Computed values

- bare NiSi(010), in the setting Pnma, whose b is the shortest axis versus amorphous SiO2 with 4.1 OH per nm², initial uptake of HfCl4 after the inhibitor butanethiol (100 Pa; a full layer wherever it stays), precursor at 10 Pa: transition-state theory on r2SCAN+rVV10 (no better than guessing on published processes) (remark: this method missed its lab check on sticking probabilities; first steps on ideal surfaces, not a film's selectivity; one patch of a glass that a learned potential made; the limits are for a further step that takes 1 s or no time; the slab has a lower form; this approach missed its lab check on selectivity; uptake on NiSi(010) may be too low) lower bound on log₁₀(r_NiSi(010)/r_SiO₂) at 250 °C -9.4, lower bound on log₁₀(r_NiSi(010)/r_SiO₂) at 350 °C -10.6, upper-bound log10 uptake-rate ratio NiSi(010)/SiO₂ at 250 °C -6.3, upper-bound log10 uptake-rate ratio NiSi(010)/SiO₂ at 350 °C -6.1